When interstitial N in tetragonal ZnMgSe2 [P-4m2] (ordered alloy) is calculated with DD-RSH-CAM, the d_min(N–Se), q = +2 is 1.69 Å, the d_min(N–Se), q = +1 is 1.71 Å, the d_min(N–Se), q = 0 is 1.81 Å and the d_min(N–Zn), q = -1 is 1.93 Å.
We ran harmonic transition-state theory on rev-vdW-DF2 on the reaction Ti(CH3CH(CH2)CH3)CpCl2* → TiCpCl2* + CH3CH(CH2)CH3* on Al-terminated γ-TiAl(110) (remark: this method missed its lab check on barriers; a lower path, on which other bonds change too, may exist) and found that its log10(k_1/s⁻¹), forward step, T = 200 °C is 5.0, its log10(k_1/s⁻¹), forward step, T = 300 °C is 6.5, its log10(k_1/s⁻¹), forward step, T = 400 °C is 7.6 and its lg(k_rev/s⁻¹) at 300 °C, site-normalised, unit coverages is 0.4.
When a surface W atom (bonded to 10 W, and to N of the adsorbate; level with the adsorbate-free surface's top heavy atom; one of 3 alike) beside the adsorbed product of the step NMe2* → NMe* + CH3* (earlier: NMe2 is adsorbed alone) on pristine W(110) (surface coverage 0.88 nm⁻²) is calculated with PBEsol ΔSCF on r²SCAN+rVV10 geometries (remark: its lab check passed, but had no case like this; the product may have lower forms), the W 4f7/2 BE (vs. E_F, one-point calibration to experiment) is 31.34 eV and the W 4f7/2 chemical shift referenced to the substrate's own W 4f7/2 line is -0.06 eV.
We ran RPBE on a lone Mo adatom on a coherently strained 2 ML Mo overlayer on Ru(0001) (remark: not checked against measurements; the adatom is partly embedded, or the surface buckles under it; probably depends on the cell's size; the added element's arrangement is assumed) and found that its adatom migration barrier for hopping in the most favorable direction is 0.348 eV.